DFT results

Formula; Symmetry; System; Theory; Remark; Result
Sn(NMe2)4 adsorbed on bare Ge(100), with buckled dimers (p(2×2)); -; coverage 0.78 per nm², intact; ωB97M-V//r2SCAN+rVV10; "the same calculation in r2SCAN+rVV10 missed its lab check; at best metastable, as a reacted form is lower in r2SCAN+rVV10"; E_ad (negative values indicate attraction to the surface) -2.50 eV
C interstitial at the asymmetric Σ75 (3 -4 0)/(2 -11 10) grain boundary in fcc Cu (misorientation 52.2°); -; site ranked 37 of 70 from the most stable by a learned potential, 1.04 solute atoms per nm²; DFT (r2SCAN); "not checked against measurements; may depend on the cell's size"; segregation energy vs. lowest-energy bulk site in Cu (E_seg < 0: bound) -0.52 eV
the gas-phase reaction [BCl2Br]2 → 2 BCl2Br; -; -; ωB97M(2)//PBE0-D3(BJ); "not checked against measurements; the dimer is a loose pair"; 298 K dissociation enthalpy 8.5 kJ/mol
β-silicon nitride; -; Rh interstitial defect (Rh_{i}), in its lowest form at each charge; hybrid DFT (HSE06); not checked against measurements; "(+1/0) level relative to the valence band maximum 3.12 eV; pressure coefficient of the energy separation from the VBM up to the (+1/0) level 1 meV/GPa; shift per unit pressure of the (+1/0) trap depth measured from the conduction band edge, E_C − E_T 13 meV/GPa"
gaseous AuMe2(PMe3); -; name: dimethyl(trimethylphosphine)gold; ωB97M-V//ωB97X-D3(BJ); -; "energy of the relaxed cation relative to the cation at the neutral geometry -0.53 eV; energy change on geometry relaxation after vertical electron attachment to the neutral (anion breaks into loosely associated fragments) -1.51 eV"
amorphous InGaZnO4 cooled from the melt at 3 K/ps; -; "O atom (bonded to 1 In, 1 Ga and 2 Zn; 2.74 Å from the defect) at interstitial H (charge -1; as H on metal; nearest metals Ga at 1.6 Å, In at 2.1 Å, Zn at 2.6 Å, Zn at 3.2 Å and Zn at 3.3 Å)"; LAK on r2SCAN geometries; "such values missed their lab check; a learned potential made the glass; usually not the lowest form at this charge; includes a lasting rearrangement of the glass"; ¹⁷O C_Q -1.90 MHz
the gas-phase reaction SnH3(SH) → SnH2 + H2S; -; -; ωB97M(2)//PBE0-D3(BJ); not checked against measurements; enthalpy of activation at 298 K (one step) 194.6 kJ/mol
palladium monosilicide; Pnma, orthorhombic; C interstitial defect (C_{i}); DFT (r2SCAN); not checked against measurements; "E_f − E_f,min for C sites, Pd-rich limit bounded by zero native defect formation energy 0.11 eV; E_f − E_f,min for C sites, Si-rich limit bounded by zero native defect formation energy 1.63 eV; formation energy relative to the most stable C site, at the midpoint of the chemical potential range 0.87 eV"
amorphous SiO2 film surface with an areal OH density of 4.1/nm²; -; "MoO2Br2 adsorbed on a full inhibitor layer of acetic acid (bound by AcOH + OH* → C2H3O2* + H2O; 3.4 per nm²), less one molecule per cell,, 1.45 nm² cell"; transition-state theory on rev-vdW-DF2//r2SCAN+rVV10; "not checked against measurements; one patch of a glass that a learned potential made; the slab has a lower form; with estimated vibrations"; "activation energy of non-dissociative desorption at 400 °C (Arrhenius) 0.63 eV; log10 of the molecular desorption rate constant in s⁻¹ at 250 °C 11.7; log10 of the molecular desorption rate constant in s⁻¹ at 400 °C 13.0"
amorphous InGaZnO_x (In/Ga/Zn molar ratio 1/1/2); -; "O atom (bonded to 1 In, 1 Ga and 1 Zn; to 2 In and 1 Zn without the defect; 3.98 Å from the defect) at an O vacancy (charge 0; the missing O was bonded to 2 In and 1 Ga; nearest metals In at 2.0 Å, In at 2.4 Å, Ga at 2.6 Å, Zn at 3.1 Å and In at 3.8 Å)"; DFT (r2SCAN); "not checked against measurements; a learned potential made the glass; with the core hole its sign may differ"; "initial-state contribution to the O 1s binding energy shift from the average over O atoms in the defect-free film -0.74 eV; initial-state contribution to the O 1s binding energy shift, referenced to the same atom with no defect present 0.10 eV"
amorphous InGaZnO_x (In/Ga/Zn molar ratio 1/1/4); -; "O atom (bonded to 1 In and 2 Ga; 2.36 Å from the defect) at interstitial H (charge -1; as a hydroxyl; nearest metals Zn at 2.4 Å, Zn at 2.4 Å, Ga at 3.1 Å, In at 3.4 Å and Ga at 3.4 Å)"; DFT (r2SCAN); "not checked against measurements; a learned potential made the glass; metals trap two of the electrons, and in HSE06 such forms are almost never as stable as charge +1; without the cell's charged background, about 0.2 eV higher per unit of positive charge; with the core hole its sign may differ"; "initial-state contribution to the O 1s binding energy shift from the average over O atoms in the defect-free film 0.09 eV; initial-state contribution to the O 1s binding energy shift, referenced to the same atom with no defect present 0.20 eV"
amorphous In-Zn oxide (In:Zn = 2:1); -; "O atom (bonded to 1 In and 3 Zn; 3.28 Å from the defect) at an O vacancy (charge 0; the missing O was bonded to 2 In and 2 Zn; nearest metals In at 1.7 Å, Zn at 2.2 Å, In at 2.4 Å, Zn at 2.6 Å and Zn at 3.3 Å)"; HSE06 on r2SCAN geometries; "such values missed their lab check; a learned potential made the glass"; ¹⁷O C_Q -2.79 MHz
Al(C2H5)2F adsorbed on Al/Co-terminated CoAl(110); -; -; detailed balance with unit sticking on rev-vdW-DF2; "this method missed its lab check on binding energies; some starts fell apart, so it may be short-lived"; "common logarithm of the desorption rate coefficient k_des in s⁻¹ at 200 °C 0.3; common logarithm of the desorption rate coefficient k_des in s⁻¹ at 300 °C 3.6; common logarithm of the desorption rate coefficient k_des in s⁻¹ at 400 °C 5.8"
a regular O atom near the interface of amorphous HfO2 on amorphous InGaZn4O7; -; 1.0 Å into the amorphous HfO2 from interface 1, total charge +1, reaction: O-H → H on another O, sought towards the channel's middle; DFT (r2SCAN); "one path at one site in one model; only H's modes are counted, with one too many at the saddle; not checked against measurements"; "ZPE correction to the forward barrier (H) -0.101 eV; ΔE_ZPE‡ (forward, D) -0.072 eV; zero-point contribution to the barrier of the back reaction with hydrogen -0.103 eV; zero-point vibrational energy correction to the reverse activation barrier, deuterium isotope -0.073 eV; ZPE(final state) − ZPE(initial state), H isotope 0.002 eV; ΔE_ZPE (reaction, D) 0.001 eV"
monoclinic zirconium oxide; P21/c, monoclinic; As atom occupying a Zr lattice site (As_{Zr}), charge -1, no free-carrier scattering, averaged over directions; r2SCAN + T-matrix and Boltzmann transport; "this method missed its lab check on dopants that give free carriers; the defect's scattering is probably a little low; the host's anharmonic force constants fit less well than usual"; "κ_L at room temperature with 1 × 10¹⁷ defects/cm³ 10.8 W/m-K; κ_ph (T = 300 K, n_def = 1 × 10¹⁸ cm⁻³) 10.8 W/m-K; κ_L at room temperature with 1 × 10¹⁹ defects/cm³ 10.6 W/m-K; κ_L at room temperature with 1 × 10²⁰ defects/cm³ 9.74 W/m-K; κ_L at room temperature with 1 × 10²¹ defects/cm³ 6.43 W/m-K"
Cl replacing one Si atom at a depth of 0.6 Å in Ni-terminated δ-Ni2Si(100); -; axes b < a < c, Cl relaxes off the site; BEEF-vdW on rescaled rev-vdW-DF2 geometries; "the same calculation in rev-vdW-DF2 missed its lab check on pure metals; reference state: metastable, as a structure with a displaced host atom lies lower"; segregation energy relative to the equivalent site 3.5 Å below the surface (negative if this site is favored) -3.51 eV
SiCl on the Si-terminated (110) surface of Mo3Si; -; -; optB88-vdW//rev-vdW-DF2; the same calculation in rev-vdW-DF2 missed its lab check; formation energy w.r.t. SiH4(g) + HCl(g) + H2(g) -1.42 eV
amorphous InGaZnO_x (In/Ga/Zn molar ratio 10/1/1); -; "In atom (bonded to 5 O; 3.93 Å from the defect) at an O vacancy (charge +2; the missing O was bonded to 3 In and 1 Zn; nearest metals Zn at 2.3 Å, In at 2.3 Å, In at 2.4 Å, In at 2.7 Å and Zn at 3.1 Å)"; DFT (r2SCAN); "such values missed their lab check, which had only other elements; a learned potential made the glass"; "indium-115 quadrupolar coupling C_Q -361 MHz; electric field gradient asymmetry parameter 0.37"
the aqueous cleavage of the Ga-N bond of [Ga(OH)3-NH2]⁻ (a cluster model of GaN in an alkali) by HF2⁻; -; 3 further explicit waters, etchant at 1 mol/L, a path on which the metal first binds the new group; r2SCAN-D4/SMD//B3LYP-D4; "this method missed its lab check; continuum solvation is poor at so high a charge; includes the metal's uptake of water; the metal may hold too few waters"; "G(reactant complex) − G(separated reactants) at 25 °C -46.5 kJ/mol; ΔG‡(TS1) vs. separated reactants (Ga–F formation, 25 °C) -29.0 kJ/mol; free energy at 25 °C of the intermediate with the bond unbroken and a new non-aqua ligand on the metal centre, relative to the isolated reactants -58.3 kJ/mol; ΔG(isolated reactants → transition state 2) for cleavage of the Ga–N bond at 25 °C -38.2 kJ/mol; Gibbs free energy change from the separated reactants to the product complex at 25 °C -45.7 kJ/mol"
the gas-phase reaction BBr3 + NH3 → BBr2(NH2) + HBr; -; -; transition-state theory on CCSD(T)//PBE0-D3(BJ); "not checked against measurements; the barrier from the reactants' complex may be much higher"; "base-10 logarithm of the per-molecule reaction rate in s⁻¹ at 200 °C and p(co-reactant) = 100 Pa 1.7; base-10 logarithm of the per-molecule reaction rate in s⁻¹ at 300 °C and p(co-reactant) = 100 Pa 1.8; base-10 logarithm of the per-molecule reaction rate in s⁻¹ at 400 °C and p(co-reactant) = 100 Pa 1.9"
Mg substituting for one Ti atom at a depth of 1.8 Å in Si-terminated C54 TiSi2(111); -; axes a < b < c; rev-vdW-DF2; "this method missed its lab check on pure metals; the clean surface is partly reconstructed"; "reaction energy ΔE for host + Mg(s) → Mg-substituted host + Ti(s) 1.84 eV; segregation energy relative to the equivalent site 4.7 Å below the surface (negative if this site is favored) -0.93 eV"
clean (10-10)-oriented AlN surface; -; "surface Al atom (bonded to 3 N, and to O of the adsorbate; level with the adsorbate-free surface's top heavy atom; Al-N 1.84 to 1.89 Å, Al-adsorbate O 1.83 Å) beside reacted acetic acid (split into C2H3O2 (on Al) and H (on N)), coverage 1.08 per nm²"; PBEsol ΔSCF on r2SCAN+rVV10 geometries; "its lab check passed, but had no case like this; other products may be lower"; Al 2p3/2 binding energy shift relative to the substrate peak 1.02 eV
c-indium sesquioxide; -; indium–oxygen divacancy (V_{In}–V_{O}), charge 0, spin 1/2, on the In site with 6 O at a mean 2.19 Å, about C1 symmetry, nucleus: In with 6 O at 2.05 to 2.28 Å, 2.28 Å from the atom with the most spin; DD-PBE0 on HSE06 geometries; this charge is never the stable one; site spin magnetisation (Voronoi-cell integration) -0.004 electrons
ionizing collision of an electron with a free AlCl3(C2H4) molecule producing AlCl2(C2H4) + Cl⁺ + 2e; -; -; ωB97M-V//ωB97X-D3(BJ); not checked against measurements; thermochemical threshold E_th(0 K) 17.45 eV
Al/Ir-terminated IrAl(110) with adsorbed HI; -; -; rev-vdW-DF2; -; "shortest adsorbate-to-substrate I–Ir bond distance 2.72 Å; d(I–H) in the adsorbate 1.66 Å"
Si(110):H (1 H per top Si); -; "etch step (*Si)SiF3 + H2O(g) → *SiH + SiF3(OH)(g) (H2O breaking the last Si-Si back bond; once the site has reacted with 2 HF), 1.25 nm² cell"; HSE06-D3(BJ)//r2SCAN+rVV10 with a ωB97M-V cluster correction; "not checked against measurements; may include the relief of strain in an etched pit"; "ΔE_rxn with reactants and products at infinite separation -2.27 eV; relative energy of the adsorbed product state (separated reactants = 0) -2.60 eV; desorption energy of the gas-phase product 0.33 eV"
AuBr + Br⁺ dissociation channel of the isolated, rearranged AuBr2⁺ ion; -; -; ωB97M-V//ωB97X-D3(BJ); "not checked against measurements; includes a large, rough spin-orbit shift; a ground state's spin is unsure; the ion may have a lower form"; D(0 K) 3.74 eV
Cu2O(100) with bridging OH at an areal density of 5.6/nm², standing in for copper's native oxide; -; "reaction C6H11O* + H2 → C6H12O + H* at a full inhibitor layer of 3-hexyne (bound by hexyne + H* → C6H11*; 2.8 per nm²), 1.43 nm² cell"; rev-vdW-DF2//r2SCAN+rVV10; "r2SCAN+rVV10 missed its lab check on layers' densities and losses; the gaseous product is hardly bound there"; energy of the adsorbed products relative to the separated reactants 0.75 eV
polar Pca2₁ orthorhombic HfO2; -; (011) film at -1% biaxial strain, uniform polarization reversal through the tetragonal structure; DFT (LDA); not checked against measurements; "ferroelectric switching barrier 76.6 meV per formula unit; P_s along c (ΔP/2) 58.7 μC/cm2"
otherwise H-terminated Si(001)-(2×1); -; "reaction Ge2H5* → GeH* + GeH4(g) (elimination from an adsorbed fragment; the group's GeH3 leaves with one of its own H atoms) at the two atoms of one dimer (Ge-Ge2H5 and Ge-H), 2.36 nm² cell"; ωB97M-V//r2SCAN+rVV10; "not checked against measurements; the saddle covers only part of the step"; "barrier height with respect to the start of the path 1.61 eV; reverse reaction barrier measured from an intermediate 0.26 eV; overall activation energy, largest rise from any state to a later one, with desorption included 1.71 eV"
tantalum metal; Im-3m, cubic; step running along the [1-10] direction on the (110) facet, unreconstructed, one layer high, from the vicinal (7 7 -2) surface with terraces 11.5 Å wide, for the Ta atom with 7 neighbours within 3.41 Å; DFT-PBEsol; -; "atomic shift from the bulk-truncated position perpendicular to the vicinal plane (positive toward the vacuum) -0.28 Å; average relative bond-length change Δd/d_bulk -4.6 %; centre of the occupied d band (ε_d − E_F) -1.43 eV"
elemental silver; Fm-3m, cubic; slip by 1/6[11-2] on the (111) plane, under 3% tensile strain along the plane's normal, counting the work against that constant stress; RPBE on r2SCAN geometries; not checked against measurements; "γ_us (normal relaxation only) 53.9 mJ/m²; generalized stacking fault energy (GSFE) at the end of the slip path, relaxed only normal to the fault plane 9.7 mJ/m²"